DFT results

## adsorbed CH2CHCHC on Co(0001)
RPBE//rev-vdW-DF2 results
remark: the same calculation in rev-vdW-DF2 missed its lab check
energy of formation from CH4(g) and H2(g): 5.47 eV

## an O vacancy near the interface of amorphous La2O3 on amorphous HfO2, 5.8 Å into the amorphous La2O3 from interface 2, at a site bonded to 4 La, Fermi level at the VBM of amorphous La2O3, against O2 molecules
DFT-r2SCAN results
remark: one site in one model; includes a wider rearrangement of the stack; not converged with the cell's size; a lower structure may be missing; not checked against measurements
ΔHf (q = +2): 0.74 eV

## CH3CHI adsorbed on (111)-oriented iridium after prior adsorption of 1.9 C₅H₅ groups per nm², simulation cell of 1.61 nm² in the surface plane
r2SCAN+rVV10//rev-vdW-DF2 results
remark: the same calculation in rev-vdW-DF2 missed its lab check on clean surfaces; the layer has a lower arrangement that the search missed
formation energy taking CH4(g), HI(g) and H2(g) as reference states: 0.53 eV

## atomic H adsorbed on Ni-terminated δ-Ni2Si(100) (axes b < a < c) precovered with 11.5 H per nm², 1.05 nm² cell
r2SCAN+rVV10//rev-vdW-DF2 results
remark: the same calculation in rev-vdW-DF2 missed its lab check on clean surfaces
formation energy E_f with respect to gaseous H2: 0.00 eV
coverage-induced change in adsorption energy from the clean surface (positive if weaker): 0.35 eV

## interstitial oxygen near the interfaces of SiO2 with the two polar faces of Al0.25Ga0.75N, 2.4 Å into the Al0.25Ga0.75N from interface 2, the N face, (000-1), of Al0.25Ga0.75N against SiO2, bonded to 2 Al + 2 Ga at charge +2, bonded to 2 Al + 1 Ga at charge -2, Fermi level at the VBM of Al0.25Ga0.75N, against O2 molecules
HISS results
remark: one site in one model; includes a wider rearrangement of the stack; the defect moves or rebonds away from this site; not checked against measurements
ΔHf (q = +2): -3.53 eV

## CoCl adsorbed on Al/Co-terminated CoAl(110) precovered with 14.3 Al per nm², 0.91 nm² cell
RPBE//rev-vdW-DF2 results
remark: the same calculation in rev-vdW-DF2 missed its lab check on clean surfaces; the surface itself rearranges; an adsorbed state may be short-lived
formation energy relative to Co(s), HCl(g) and H2(g): -1.00 eV

## CH3CHCHC on the Mo/Si-terminated (110) surface of tetragonal MoSi2
RPBE//rev-vdW-DF2 results
remark: the same calculation in rev-vdW-DF2 missed its lab check
energy of formation from CH4(g) and H2(g): 4.17 eV

## H_i in a-SnO2, site mean, EF set to the CBM, μ = ½E(H2)
DFT-r2SCAN results
remark: a learned potential made the glass; not checked against measurements
charged-state formation energy (q = +1): -1.59 eV
formation energy E_f of the -1 charge state (-1 state restricted to the hydride): 1.69 eV

## SiBrCl* on Si-terminated Mo5Si3(110)
rev-vdW-DF2 results
remark: this method missed its lab check
ΔEf [HCl(g)/SiH4(g)/HBr(g)/H2(g) reference]: -2.81 eV

## interstitial O near the interface of ZrO2/SiO2 on Si(001), 2.4 Å into the amorphous SiO2 from interface 3, the second interface of SiO2 with ZrO2, bonded to 2 Si at charge 0, bonded to 2 Si at charge -2, Fermi level at the VBM of Si, against O2 molecules
DFT-HSE06 results
remark: one site in one model; the defect moves or rebonds away from this site; not checked against measurements
ΔHf (q = 0): 0.95 eV

## interstitial hydrogen near the SiO2/Ge(001) heterointerface, 5.6 Å into the amorphous SiO2 from interface 2, bonded to 1 O at charge +1, bonded to 1 Si at charge -1, Fermi level at the VBM of Ge, against H2 molecules
DFT-HSE06 results
remark: one site in one model; not checked against measurements
ΔHf (q = 0): 2.54 eV
ΔHf (q = -1): 2.53 eV

## interstitial O near the a-ZrO2/a-Al2O3 interface, depth 5.3 Å in amorphous ZrO2 measured from interface 1, 3 Zr bonds in the +2 charge state, 3 Zr bonds in the -2 charge state, EF at VBM(a-ZrO2), chemical potential from isolated O2
HISS results
remark: one site in one model; its depth differs with its charge; not checked against measurements
ΔHf (q = +1): -0.73 eV
ΔHf (q = -1): 3.41 eV

## interstitial H near the interface of pseudomorphic Ge on Si(001), 7.3 Å into the Ge from interface 1, bonded to 2 Ge at charge +1 and to 1 Ge at charge -1, EF at the Ge VBM, vs. H2 molecules
HISS results
remark: one site in one model; a charge may be bound only by the small cell; not checked against measurements
ΔHf (q = 0): 2.13 eV

## SiCH3 adsorbed on Ni/Si-terminated NiSi(010) (axes b < a < c)
optB88-vdW//rev-vdW-DF2 results
remark: the same calculation in rev-vdW-DF2 missed its lab check
formation energy taking CH4(g), SiH4(g) and H2(g) as reference states: -0.64 eV

## oxygen vacancy near the interface between Al2O3 and As-terminated In0.5Ga0.5As(001), 1.8 Å into the amorphous Al2O3 from interface 1, the upper As-terminated (001) face of In0.5Ga0.5As against Al2O3, at a site bonded to 4 Al, Fermi level at the VBM of In0.5Ga0.5As, against O2 molecules
DFT-r2SCAN results
remark: one site in one model; not checked against measurements
ΔHf (q = 0): 6.52 eV
ΔHf (q = -1): 7.49 eV
ΔHf (q = -2): 8.27 eV

## fluorine substituting for oxygen in amorphous gallium zinc oxide with Ga:Zn = 5:1, at an O site with original Ga–O bond lengths of 1.81, 1.87 and 1.96 Å, EF at the CBM, referenced to ½F2 and ½O2
DD-PBE0 results
remark: a learned potential made the glass; not checked against measurements; one site in one model
charged-state formation energy (q = +1): 0.32 eV

## interstitial O in non-crystalline In-Zn oxide of metal ratio In:Zn = 1:3, at a site where it sits at charge 0 as a peroxide ion, one O bonded to Zn at 1.98 and 2.00 Å, the other O to Zn at 1.99 Å and In at 2.14 Å, EF at the CBM, referenced to ½O2
HSE06 (relaxed in HSE06) results
remark: a learned potential made the glass; not checked against measurements, and a related check on crystals missed; one site in one model
charged-state formation energy (q = 0): 0.80 eV

## iPr-amd adsorbed on Al/Cu-terminated η2-CuAl(001) (axes b < c < a), iPr-amd: N,N'-diisopropylacetamidinate
RPBE//rev-vdW-DF2 results
remark: the same calculation in rev-vdW-DF2 missed its lab check
formation energy taking CH4(g), NH3(g) and H2(g) as reference states: 7.56 eV

## adsorbed CH3N(CH3)NH on Pt(111)
RPBE//rev-vdW-DF2 results
remark: the same calculation in rev-vdW-DF2 missed its lab check
formation energy taking CH4(g), NH3(g) and H2(g) as reference states: 4.04 eV

## fluorine-on-oxygen substitutional defect in amorphous indium-gallium-zinc oxide (In:Ga:Zn molar ratio of 1:1:2), n-type limit (EF at the CBM), ½F2 and ½O2 reservoirs, O site with pre-defect bonds Zn–O 1.93, 2.01, 2.11 Å and In–O 2.08 Å
HISS results
remark: a learned potential made the glass; not checked against measurements; one site in one model; includes a lasting rearrangement of the glass
charged-state formation energy (q = +1): -0.61 eV

## Al(N(CH3)2)2 adsorbed on Al/Cu-terminated θ-CuAl2(101)
r2SCAN+rVV10//rev-vdW-DF2 results
remark: the same calculation in rev-vdW-DF2 missed its lab check
ΔEf [Al(s), CH4(g), NH3(g), H2(g) reference]: 2.00 eV

## interstitial O in non-crystalline In-Zn oxide of metal ratio In:Zn = 5:1, at a site where it rests at charge 0 as a peroxide ion, with O bonded to Zn at 2.02 Å, Zn at 2.04 Å, In at 2.26 Å, and O bonded to In at 2.14 Å, In at 2.15 Å, Fermi level at the conduction band minimum, against ½O2
DFT-HSE06 results
remark: a learned potential made the glass; not checked against measurements, and a related check on crystals missed; a single hole may be bound too weakly; one site in one model; includes a lasting rearrangement of the glass
charged-state formation energy (q = -1): 0.28 eV

## near-interface N_O in an a-HfO2/a-InGa3Zn2O8 stack, 0.1 Å into the amorphous InGa3Zn2O8 from interface 1, at a site bonded to 2 Hf + 1 In, Fermi level at the VBM of amorphous InGa3Zn2O8, against N2 molecules and O2 molecules
DFT-HSE06 results
remark: one site in one model; not checked against measurements
ΔHf (q = 0): 5.04 eV

## Mo(NH3)(PF3)4 adsorbed on Mo/N-terminated β-Mo2N(001)
optB88-vdW//rev-vdW-DF2 results
remark: the same calculation in rev-vdW-DF2 missed its lab check; some starts fell apart, so it may be short-lived
formation energy with Mo(s), HF(g), PH3(g), NH3(g) and H2(g) as reference species: -10.56 eV

## interstitial O near the orthorhombic Hf0.5Zr0.5O2(100)/amorphous Al2O3 interface, 0.6 Å into the orthorhombic Hf0.5Zr0.5O2 from interface 1, bonded to 1 Hf + 1 O + 1 Zr at charge 0, bonded to 2 Al + 1 Hf + 1 Zr at charge -2, Fermi level at the VBM of orthorhombic Hf0.5Zr0.5O2, against O2 molecules
HISS results
remark: one site in one model; not checked against measurements
ΔHf (q = 0): 1.01 eV

## an O vacancy near the interface of orthorhombic HfO2(100) on amorphous Al2O3, 4.2 Å into the amorphous Al2O3 from interface 1, at a site bonded to 3 Al, Fermi level at the VBM of orthorhombic HfO2, against O2 molecules
DFT-r2SCAN results
remark: one site in one model; not checked against measurements
ΔHf (q = +1): 3.93 eV
ΔHf (q = 0): 6.84 eV

## interstitial O near the a-HfO2/a-In2O3 interface, 5.0 Å into the amorphous In2O3 layer from interface #2, charge-+2 geometry bonded to 2 In + 1 O, charge--2 geometry bonded to 3 In, EF at a-In2O3 VBM, against the O2 molecule
DFT-r2SCAN results
remark: one site in one model; includes a wider rearrangement of the stack; the defect moves or rebonds away from this site; not converged with the cell's size; not checked against measurements
ΔHf (q = 0): 0.65 eV

## interstitial O in amorphous In-Ga-Zn oxide (In:Ga:Zn = 2:1:1), at a site where it rests at charge 0 as a peroxide ion, with O bonded to In at 2.25 Å, In at 2.34 Å, and O bonded to In at 2.23 Å, In at 2.29 Å, In at 2.30 Å, Fermi level at the conduction band minimum, against ½O2
DFT-r2SCAN results
remark: a learned potential made the glass; not checked against measurements, and a related check on crystals missed; a single hole may be bound too weakly; one site in one model; includes a lasting rearrangement of the glass
charged-state formation energy (q = -1): 0.22 eV

## W_Si near the SiO2/Si3N4 interface, 1.2 Å into the amorphous SiO2 from interface 2, at a site bonded to 1 N + 3 O, Fermi level at the VBM of amorphous Si3N4, against bcc W and Si
HISS results
remark: one site in one model; includes a wider rearrangement of the stack; a hybrid's energy for a metal is a doubtful reference; not checked against measurements
ΔHf (q = -1): 8.79 eV

## chlorine substituting for oxygen in amorphous indium zinc oxide with In:Zn = 1:5, at an O site with original In–O bond lengths of 2.04, 2.08 and 2.13 Å, EF at the CBM, referenced to ½Cl2 and ½O2
HSE06 (relaxed in HSE06) results
remark: a learned potential made the glass; not checked against measurements; one site in one model; the ion has left its site, so it's more like an interstitial near a neutral vacancy
charged-state formation energy (q = -1): 1.91 eV

## an O vacancy in amorphous In-Hf oxide (In:Hf = 5:1), mean over 5 sites with 3 In around the O site, Fermi level at the conduction band minimum, against ½O2
DFT-HSE06 results
remark: a learned potential made the glass; not checked against measurements
charged-state formation energy (q = +2): 2.64 eV

## SiH2I adsorbed on Co/Si-terminated CoSi(100) precovered with 8.5 Cl per nm², 1.17 nm² cell
RPBE//rev-vdW-DF2 results
remark: the same calculation in rev-vdW-DF2 missed its lab check on clean surfaces; the surface itself rearranges; the layer rearranges into a higher form than its reference, and a lower one may exist
formation energy taking SiH4(g), HI(g) and H2(g) as reference states: 0.89 eV
coverage-induced change in adsorption energy from the clean surface (positive if weaker): 2.67 eV